Simulation summary

formula  space group  system  method  result
rhombohedral SnAu2Mg4  #166  119Sn Mössbauer effect  r2SCAN  Sn IS vs. CaSnO3 or SnO2 2.31 mm/s; nuclear quadrupole splitting of Sn -0.75 mm/s; EFG V_zz (Sn) 8.99 ×10²¹ V/m²; electric field gradient asymmetry η at the tin nucleus 0.00
tetragonal Cu3Pd4As  #139  -  r2SCAN  mean Bader effective charge Q_B of Pd -0.22 e; mean Bader effective charge Q_B of Cu 0.25 e; mean Bader effective charge Q_B of As 0.12 e
monoclinic LaSeO3F  #14  -  r2SCAN  conduction-band density-of-states effective mass 10 m_e; conduction band effective density of states N_c at 300 K 8.5e+20 cm^-3; energy separation between the two lowest conduction bands 0.00 eV; hole effective mass m_p* 17 m_e; m_dh* 6.5 m_e; effective density of states in the valence band at 300 K 4.2e+20 cm^-3
monoclinic InAu2Mg  #6  -  r2SCAN  mean Mg Bader volume 6.4 Å^3; mean Au Bader volume 26.8 Å^3; mean In Bader volume 18.5 Å^3
GaCr3N2  Cmcm  -  r2SCAN  mean Ga Bader volume 17.3 Å^3; mean Cr Bader volume 9.1 Å^3; mean N Bader volume 9.9 Å^3
orthorhombic CuKPO4  #64  -  r²SCAN shifted to the HSE06 gap  long-wavelength refractive index 1.66; high-frequency dielectric constant 2.75; refractive index n (λ = 589 nm) 1.70; birefringence Δn at long wavelengths 0.092; optical anisotropy Δn (589 nm) 0.121; Abbe number V_d 23
Cs2KRuF6  Fm-3m  -  r2SCAN  effective density of states in the valence band at 300 K 2.6e+21 cm^-3; splitting between the top valence band and the next same-spin band 0.00 eV; energy separation between the spin-up and spin-down valence-band maxima 0.37 eV
rhombohedral AlAg2Sr  #166  -  r2SCAN  B_0 48 GPa
tetragonal AgCuY2  #123  -  r2SCAN  interband part of Im ε(ω) at a photon energy of 0.5 eV 50; interband part of Im ε(ω) at a photon energy of 0.75 eV 51; interband part of Im ε(ω) at a photon energy of 1 eV 29; interband part of Im ε(ω) at a photon energy of 1.25 eV 11; interband part of Im ε(ω) at a photon energy of 1.5 eV 6.3; interband part of Im ε(ω) at a photon energy of 2 eV 5.6
orthorhombic MgAu2S4O16  #43  -  r2SCAN  mean Bader effective charge Q_B of Mg 1.82 e; mean Bader effective charge Q_B of Au 1.33 e; mean Bader effective charge Q_B of S 4.06 e; mean Bader effective charge Q_B of O -1.30 e
rhombohedral Fe3VSi4  #146  -  r2SCAN  largest local spin moment inside an integration sphere 1.43 μB
NaLi8NSe3  Pm-3m  -  r2SCAN  electron effective mass 0.37 m_e
triclinic SnV2P4O14  #1  -  r²SCAN+U  spin splitting between the valence band edges 1.45 eV; width of the fully spin-polarized energy window above the CBM 0.96 eV
hexagonal GaNi6Ta  #187  -  r2SCAN  unscreened plasma frequency 2.51 eV; root mean square (RMS) electron velocity on the Fermi surface 2.55 ×10⁵ m/s; ρ_0λ product 21.0 ×10⁻¹⁶ Ω m²; min. plasma freq. 1.95 eV; ħω_p (max) 3.37 eV; best-axis ρλ 11.3 ×10⁻¹⁶ Ω m²
orthorhombic SnAu2SrSe4  #23  -  r²SCAN+rVV10  formation energy per atom -0.74 eV atom⁻¹
hexagonal PbRbSb  #186  -  HSE06  calculated smallest direct gap 0.82 eV; calculated band gap with SOC 0.27 eV; calculated lowest direct energy gap with spin–orbit effects 0.30 eV
tetragonal HgNa4I4  #87  -  r²SCAN+rVV10  E(VB) − E(VB−1) 0.00 eV
orthorhombic Zn5Pd6Ca  #65  -  r2SCAN  atomic volume 15.0 Å3/atom
Ca4MgGa  C2/c  -  r2SCAN  unscreened plasma frequency 2.80 eV; root mean square (RMS) electron velocity on the Fermi surface 3.14 ×10⁵ m/s; ρ_0λ product 23.1 ×10⁻¹⁶ Ω m²; min. plasma freq. 2.01 eV; ħω_p (max) 3.59 eV; best-axis ρλ 17.5 ×10⁻¹⁶ Ω m²
orthorhombic SrSi  #62  -  r2SCAN  L* (CIELAB colour) 70; color coordinate a* 4; b* value 5; metric chroma C*_ab 6
SrPdP6  C2/m  -  r2SCAN  electron effective mass 0.23 m_e
triclinic AlSeCl7  #1  -  r²SCAN+rVV10  E_above_hull 0.0 meV atom⁻¹; cohesive energy per atom 2.86 eV atom⁻¹; density 2.47 g/cc
tetragonal TiK2Cl4F  #123  -  r²SCAN+U+rVV10  average spin moment per Ti atom including induced moments 1 μB
Li4Ni3Mn(PO4)4  Pm  -  r²SCAN+U  mean Bader effective charge Q_B of Li 0.91 e; mean Bader effective charge Q_B of Ni 1.42 e; mean Bader effective charge Q_B of Mn 1.60 e; mean Bader effective charge Q_B of P 3.85 e; mean Bader effective charge Q_B of O -1.56 e